[vdW-DF3-opt2] rhombohedral Al1 C1 Ta2 [R3m, rhombohedral]: density of states within about 0.2 eV of the Fermi energy = 0.333 states/eV per atom, mean magnitude of the group velocity on the Fermi surface = 5.658 10⁵ m/s